First-principles data

Task: estimate the mBEEF result for MgCaPt₂Al₂ (P3̄m1, trigonal).
Answer: density of states within about 0.2 eV of the Fermi energy 0.387 states/eV per atom

Q: What does r²SCAN give for Ti2Cr (Cmcm) (+2.4% uniaxial strain along [010])?
A: The density of states within about 0.2 eV of the Fermi energy is 1.409 states/eV per atom, the strain energy is 3.676 meV atom⁻¹ and the uniaxial stress (+ tensile, − compressive) is 2.924 GPa.